Crystal & Symmetry & System & lab value & Theory & Result \\
\hline
cubic TaRhSn & F$\bar{4}$3m & (001) plane strained biaxially by +1.5% & - & DFT (r2SCAN) & density ρ 11.26 g/cm³; average nearest-neighbour interatomic distance 2.682 Å; d$_{min}$(Rh–first shell) 2.682 Å; d$_{max}$ from Rh to its first coordination shell 2.682 Å; strain perpendicular to the (001) plane -1.427 % \\
triclinic Fe$_8$Ga$_2$AlZn & P$\bar{1}$ & - & - & DFT (r2SCAN) & density ρ 7.670 g/cm³; average nearest-neighbour interatomic distance 2.466 Å; lattice constant a 4.814 Å; length of lattice vector b 4.823 Å; c-axis length 6.498 Å; avg. distance from Al to its 14 NNs 2.675 Å \\
HfAl2 & Cmmm & - & HfAl2 (P63/mmc): density = 7.532 g/cm³ (X-ray) & DFT (r2SCAN) & density ρ 7.369 g/cm³; average nearest-neighbour interatomic distance 2.806 Å; lattice constant a 4.025 Å; length of lattice vector b 12.59 Å; c-axis length 4.135 Å; ⟨d⟩ from the Hf site to its 12 NNs 2.927 Å \\
orthorhombic ZnGa$_2$SiN$_4$ & Pmm2 & - & - & DFT (r2SCAN) & density ρ 5.505 g/cm³; average nearest-neighbour interatomic distance 1.819 Å; lattice constant a 3.101 Å; length of lattice vector b 6.351 Å; c-axis length 4.425 Å; ⟨d⟩ from the Si site to its 4 NNs 1.781 Å \\
orthorhombic InGaCdO$_4$ & Imma & - & - & DFT (r2SCAN) & density ρ 6.795 g/cm³; average nearest-neighbour interatomic distance 2.055 Å; lattice constant a 6.165 Å; length of lattice vector b 6.413 Å; c-axis length 8.925 Å; ⟨d⟩ from the Cd site to its 4 NNs 2.178 Å \\
monoclinic YIn$_5$Bi$_2$O$_{14}$ & C2/m & - & - & DFT (r2SCAN) & density ρ 7.614 g/cm³; average nearest-neighbour interatomic distance 2.122 Å; lattice constant a 10.38 Å; length of lattice vector b 7.283 Å; c-axis length 7.529 Å; β (conventional cell) 91.19 ° \\
orthorhombic ordered RbAuSe$_{0.5}$Te$_{0.25}$S$_{0.25}$ & Imm2 & - & - & hybrid DFT (HSE06) & density ρ 5.676 g/cm³; average nearest-neighbour interatomic distance 2.780 Å; lattice constant a 6.974 Å; length of lattice vector b 14.52 Å; c-axis length 8.360 Å; avg. distance from Te to its 2 NNs 2.592 Å \\
monoclinic ordered Ba$_{0.25}$Sr$_{0.75}$ZnIn & Pm & - & - & DFT (r2SCAN) & density ρ 5.670 g/cm³; average nearest-neighbour interatomic distance 2.973 Å; lattice constant a 8.068 Å; length of lattice vector b 4.861 Å; c-axis length 8.374 Å; β (conventional cell) 91.46 ° \\
rhombohedral Y$_2$GeS & R$\bar{3}$m & - & - & DFT (r2SCAN) & density ρ 4.964 g/cm³; average nearest-neighbour interatomic distance 2.862 Å; lattice constant a 4.056 Å; c-axis length 19.91 Å; ⟨d⟩ from the Y site to its 6 NNs 2.870 Å \\
cubic Co$_3$PtN & Pm$\bar{3}$m & (001) plane strained biaxially by +1% & - & DFT (r2SCAN) & density ρ 11.62 g/cm³; average nearest-neighbour interatomic distance 2.055 Å; d$_{min}$(Co–first shell) 1.881 Å; d$_{max}$ from Co to its first coordination shell 1.914 Å; strain perpendicular to the (001) plane -0.741 % \\
rhombohedral Br6IrMn & R-3 & - & - & DFT (r2SCAN) & density ρ 5.859 g/cm³; average nearest-neighbour interatomic distance 2.511 Å; lattice constant a 6.412 Å; c-axis length 17.35 Å; ⟨d⟩ from the Ir site to its 6 NNs 2.490 Å \\
tetragonal BaGaAlSe$_4$ & P4/nbm & - & - & hybrid DFT (HSE06) & density ρ 4.440 g/cm³; average nearest-neighbour interatomic distance 2.548 Å; lattice constant a 8.119 Å; c-axis length 6.240 Å; avg. distance from Ba to its 8 NNs 3.416 Å \\